According to rev-vdW-DF2//r2SCAN+rVV10, the reaction 1/2 F2(g) → F(surface) on clean Rh(100) surface after uptake of 27.9 F atoms/nm² (1.15 nm² surface cell) (remark: r2SCAN+rVV10 missed its lab check; a rebuilt layer, which a real surface needn't reach; its electronic state is in doubt; r2SCAN+rVV10's magnetism here may be an artefact) has an average ΔE of reaction over the coverage range from zero to the present coverage of -2.14 eV and an average reaction energy from 20.9 per nm² to this coverage of -1.78 eV.

At the r2SCAN+rVV10 level, the reaction HF(g) → HF(surface, split or whole) on hydroxylated m-ZrO2(001) (7.5 bridging OH/nm²) after adsorption of 0.9 HF/nm² (1.07 nm² surface cell) (remark: not checked against measurements) shows an average ΔE of reaction over the coverage range from zero to the present coverage of -1.56 eV.

According to HSE06//r2SCAN+rVV10, the reaction OH(surface) + HCl(g) → Cl(surface) + H2O(g) on Ge(100)-(2×1), with one OH and one H on each dimer, and every OH on the same side of the row, after replacing 1.6 OH per nm² by Cl (1.28 nm² cell) (remark: r2SCAN+rVV10 missed its lab check on metals) has an average ΔE of reaction over the coverage range from zero to the present coverage of -0.62 eV and an average reaction energy from 0.8 per nm² to this coverage of -0.62 eV.

According to RPBE//r2SCAN+rVV10, the reaction H(surface) + HCl(g) → Cl(surface) + H2(g) on diamond(111), with one H on each top C atom, after replacing 1.1 H per nm² by Cl (0.88 nm² cell) (remark: r2SCAN+rVV10 missed its lab check on metals) has an average ΔE of reaction over the coverage range from zero to the present coverage of 0.98 eV.

At the rev-vdW-DF2//r2SCAN+rVV10 level, the reaction F(g) → F(surface) on silicon (111) surface, initially bare with a (2×2) adatom and rest-atom structure, with 10.4 × 10¹⁴ F atoms/cm² adsorbed (1.53 nm² surface cell) (remark: r2SCAN+rVV10 missed its lab check on metals; a rebuilt layer, which a real surface needn't reach) shows an average ΔE of reaction over the coverage range from zero to the present coverage of -5.62 eV.

According to r2SCAN+rVV10, the reaction 1/2 H2(g) → H(surface) on clean GaAs(110) surface after uptake of 11.8 H atoms/nm² (1.35 nm² surface cell) (remark: this method missed its lab check on metals; a rebuilt layer, which a real surface needn't reach) has an average ΔE of reaction over the coverage range from zero to the present coverage of -0.03 eV and an average reaction energy from 8.9 per nm² to this coverage of 0.42 eV.

At the r2SCAN+rVV10 level, the reaction 1/2 Cl2(g) → Cl(surface) on clean Ir(100) surface after uptake of 0.9 Cl atoms/nm² (1.18 nm² surface cell) (remark: this method missed its lab check) shows an average ΔE of reaction over the coverage range from zero to the present coverage of -2.35 eV.

At the HSE06//r2SCAN+rVV10 level, the reaction Cl(g) → Cl(surface) on clean GaN(10-10) surface after uptake of 4.1 Cl atoms/nm² (0.99 nm² surface cell) (remark: not checked against measurements) shows an average ΔE of reaction over the coverage range from zero to the present coverage of -2.66 eV.

At the rev-vdW-DF2//r2SCAN+rVV10 level, the reaction O(surface) + 2 HF(g) → 2 F(surface) + H2O(g) on initially bare rutile SnO2(110), after replacing 0.8 O per nm² by 2 F each (1.29 nm² cell) (remark: not checked against measurements; sensitive to the slab's thickness) shows an average ΔE of reaction over the coverage range from zero to the present coverage of -1.79 eV.

At the HSE06//r2SCAN+rVV10 level, the reaction O(surface) + H2S(g) → S(surface) + H2O(g) on initially bare tetragonal SrTiO3(001), SrO-ended, after replacing 2.5 O per nm² by S (1.21 nm² cell) (remark: not checked against measurements) shows an average ΔE of reaction over the coverage range from zero to the present coverage of -1.22 eV and an average reaction energy from 0.8 per nm² to this coverage of -1.10 eV.

At the RPBE//r2SCAN+rVV10 level, the reaction O(surface) + 2 HCl(g) → 2 Cl(surface) + H2O(g) on originally bare (1-102) face of alpha-Al2O3 with 0.8 oxygen atoms removed per square nanometer and 2 Cl put in place of each (1.22 nm² surface cell) (remark: not checked against measurements) shows an average ΔE of reaction over the coverage range from zero to the present coverage of -0.74 eV.